Simulation summary

Task: estimate the HSE06 on r2SCAN+rVV10 geometries result for Lu,Ta-codoped polar orthorhombic HfO2 (Pca2₁) with 6.25% Lu and 6.25% Ta on the cation sites (fully relaxed Hf28Lu2Ta2O64 supercell, one special quasi-random structure) (remark: not checked against measurements).
Answer: calculated E_gap (counting any defect levels) 5.39 eV

Task: estimate the DFT-LDA result for zinc blende GaN with B on 16.7% of the cation sites (stress-free, one quasi-random Ga40B8N48 cell) (remark: the same calculation in HSE06 missed its lab check).
Answer: calculated E_gap (counting any defect levels) 2.47 eV

Q: What does DFT (r2SCAN) give for the tetragonal (P42/nmc) phase of Hf0.5Zr0.5O2 doped with Sm on 12.5% of cation sites, with 3.12% of the O sites vacant for charge compensation (fully relaxed Hf14Zr14Sm4O62 supercell, one special quasi-random structure) (remark: not checked against measurements; the tetragonal cell is distorted, and is tetragonal only on average; nearer to cubic than to tetragonal; 4f levels left out)?
A: The calculated E_gap (counting any defect levels) is 4.45 eV.

Q: What does HSE06 on r2SCAN+rVV10 geometries give for wurtzite-structure Al0.67Sc0.33N containing 2.08 at.% magnesium and 2.08 at.% titanium relative to total cations (stress-free, single Al30Sc16TiMgN48 special quasirandom structure, collective polarization reversal through the hexagonal-BN-like intermediate)?
A: The calculated E_gap (at the transition state) is 2.83 eV.

Task: estimate the DFT (PBEsol) result for P21/c Hf0.5Zr0.5O2 with 6.25% of the cations replaced by Ba and 12.5% by Ta (fully relaxed Hf13Zr13Ta4Ba2O64 supercell, one special quasi-random structure) (remark: not checked against measurements).
Answer: calculated E_gap (counting any defect levels) 3.13 eV

Q: What does DFT (PBEsol) give for monoclinic Hf0.5Zr0.5O2, space group P21/c, doped with calcium (6.25% of cation sites) and containing 3.12% compensating oxygen vacancies (epitaxially strained to the (001) plane of the polar phase at +2% biaxial strain, in its own lowest-energy orientation, single Hf15Zr15Ca2O62 SQS) (remark: not checked against measurements)?
A: The calculated E_gap (counting any defect levels) is 3.74 eV.

Q: What does HSE06 on r2SCAN+rVV10 geometries give for Ruddlesden-Popper-type Sr2HfO4 (Pbca, epitaxial (001) film, biaxial strain -2%) (remark: not checked against measurements)?
A: The calculated E_gap is 5.79 eV.

Task: estimate the HSE06 on r2SCAN+rVV10 geometries result for monoclinic HfO2, space group P21/c, doped with gadolinium (6.25% of cation sites) and containing 1.56% compensating oxygen vacancies (epitaxially strained to the (111) plane of the polar phase at +1% biaxial strain, in its own lowest-energy orientation, single Hf30Gd2O63 SQS) (remark: not checked against measurements; the monoclinic phase is strongly distorted; 4f levels left out).
Answer: calculated E_gap (counting any defect levels) 5.59 eV

Task: estimate the HSE06 on r2SCAN+rVV10 geometries result for perovskite-type LaAlO3 ((111)-oriented film under -2% biaxial strain, space group C2/m) (remark: not checked against measurements; its symmetry isn't settled).
Answer: calculated E_gap 5.13 eV

Q: What does DD-PBE0 on r2SCAN+rVV10 geometries give for an anatase TiO2 supercell of 8 formula units with 2 Sc substituting for Ti and 2 F for O (lowest-energy configuration in the search, zero-stress geometry, symmetry C2/m) (remark: not checked against measurements)?
A: The calculated E_gap is 4.05 eV.

Q: What does HSE06 on r2SCAN+rVV10 geometries give for polar orthorhombic ZrO2 (space group 29) with cation-site Ba at 3.12% and compensating O vacancies on 1.56% of the O sublattice ((111) epitaxial film, 0% biaxial strain, alloy modeled by one Zr31BaO63 SQS, polarization reversal of 32 formula units along the lowest path found without constraints)?
A: The calculated E_gap (at the transition state) is 5.28 eV.

Task: estimate the r2SCAN+rVV10 result for monolayer Ga2S3 in the α-In2Se3 structure (biaxial strain ε = -2%, relaxation started from a polar configuration, tetrahedrally coordinated metal below and octahedrally coordinated metal above) (remark: not checked against measurements).
Answer: calculated E_gap 2.09 eV

Task: estimate the DFT (PBEsol) result for Ce-substituted HfO2 (monoclinic, P21/c) with a Ce cation fraction of 12.5% (fully relaxed Hf28Ce4O64 supercell, one special quasi-random structure) (remark: not checked against measurements).
Answer: calculated E_gap (counting any defect levels) 2.09 eV

Task: estimate the HSE06 on r2SCAN+rVV10 geometries result for wurtzite-type Al0.75Sc0.25N with yttrium substituted on 16.7% of the cation sites (film orientation (0001), biaxial strain +3%, one Al28Sc12Y8N48 SQS, switching path: uniform, via layered hexagonal).
Answer: calculated E_gap (at the transition state) 2.44 eV

Task: estimate the r2SCAN+rVV10 result for Hf0.5Zr0.5O2 in the tetragonal P42/nmc phase with 12.5% titanium substitution on the cation sublattice (epitaxially strained to the (001) plane of the polar phase at +2% biaxial strain, in its own lowest-energy orientation, single Hf14Zr14Ti4O64 SQS) (remark: not checked against measurements; the tetragonal cell is distorted, and is tetragonal only on average).
Answer: calculated E_gap (counting any defect levels) 3.76 eV

Task: estimate the r2SCAN+rVV10 result for RbTaO3 (rubidium tantalate) in Amm2, #38 (remark: this method missed its lab check; one mode may be slightly unstable).
Answer: calculated E_gap 2.64 eV

Q: What does HSE06 on r2SCAN+rVV10 geometries give for rutile-type TiO2 with 1 Si substituted for Ti per 8 formula units ((110)-oriented film under 0% biaxial strain, space group C2/m) (remark: not checked against measurements; for one orientation of the dopants)?
A: The calculated E_gap is 3.43 eV.

Q: What does HSE06 on r2SCAN+rVV10 geometries give for polar orthorhombic (Pca21) Hf0.5Zr0.5O2 with Y on 12.5% of the cation sites and compensating vacancies on 3.12% of the O sites ((111) film at -2% biaxial strain, one quasi-random Hf14Zr14Y4O62 cell) (remark: not checked against measurements)?
A: The calculated E_gap (counting any defect levels) is 5.37 eV.

Q: What does HSE06 on r2SCAN+rVV10 geometries give for perovskite SrHfO3 with 1 Mg for Sr in 8 formula units (stress-free, space group Pm) (remark: not checked against measurements)?
A: The calculated E_gap is 5.83 eV.

Q: What does hybrid DFT (HSE06) give for wurtzite-structure AlN containing 12.5 at.% magnesium and 4.17 at.% molybdenum relative to total cations (fully relaxed Al40Mg6Mo2N48 supercell, one special quasi-random structure) (remark: this method missed its lab check)?
A: The calculated E_gap (counting any defect levels) is 2.08 eV.

Q: What does hybrid DFT (HSE06) give for wurtzite GaN with Gd on 4.17% of the cation sites (stress-free, one quasi-random Ga46Gd2N48 cell) (remark: this method missed its lab check; 4f levels left out)?
A: The calculated E_gap (counting any defect levels) is 3.20 eV.

Task: estimate the rev-vdW-DF2 result for an antiparallel bilayer of GaS in AbbA CbbC stacking (registry given bottom first, anions in caps) (remark: not checked against measurements).
Answer: calculated E_gap 2.03 eV

Q: What does HSE06 on r2SCAN+rVV10 geometries give for monoclinic Hf0.5Zr0.5O2, space group P21/c, doped with scandium (6.25% of cation sites) and containing 1.56% compensating oxygen vacancies (epitaxially strained to the (111) plane of the polar phase at -1% biaxial strain, in its own lowest-energy orientation, single Hf15Zr15Sc2O63 SQS) (remark: not checked against measurements; the monoclinic phase is strongly distorted)?
A: The calculated E_gap (counting any defect levels) is 5.34 eV.

Q: What does r2SCAN+rVV10 give for AlN in the flat-layer P6_3/mmc-type hexagonal structure (planarity imposed), 50% of cation sites occupied by Y (fully relaxed Al24Y24N48 supercell, one special quasi-random structure) (remark: the same calculation in HSE06 missed its lab check)?
A: The calculated E_gap (counting any defect levels) is 1.58 eV.